{"formula": "Mo2C", "sg": "Pbcn", "case": "added Re atom, having taken the site of one Mo, which it pushed off", "xc": "r2SCAN meta-GGA", "q_Bader(Re) [e]": 0.26, "Re magnetic moment [μ_B]": 0, "V_rel [Å^3]": 15.8, "shortest Re-C interatomic distance [angstrom]": 2.00, "shortest Re-Mo interatomic distance [angstrom]": 2.39}
{"formula": "cubic TiN", "sg": "#225", "case": "Re dopant on a Ti site", "xc": "r2SCAN meta-GGA", "q_Bader(Re) [e]": 1.33, "Re magnetic moment [μ_B]": 0, "V_rel [Å^3]": 0.6, "shortest Re-N interatomic distance [angstrom]": 2.15}
{"formula": "an extra Re atom in amorphous Ta39Al14N47", "case": "relaxed from the largest voids, mean over sites", "xc": "r2SCAN meta-GGA", "remark": "a learned potential made the glass", "QTAIM charge of Re at the equilibrium position [e]": -0.26, "VB(Re), relaxed site [Å^3]": 18.7, "m_Re at the local minimum [μ_B]": 0, "minimum interatomic distance to Re at its resting site [angstrom]": 2.03}
{"formula": "hexagonal NbN", "sg": "#187", "case": "interstitial Re diffusion", "xc": "r2SCAN meta-GGA", "Q_Bader(Re), lowest-energy state [e]": -0.01, "Re magnetic moment in the lowest-energy configuration [μ_B]": 0, "relaxation volume Ω_rel of the lowest-energy state [Å^3]": 25.8, "shortest Re-N distance in the lowest-energy state [angstrom]": 1.83, "shortest Re-Nb distance in the lowest-energy state [angstrom]": 2.36}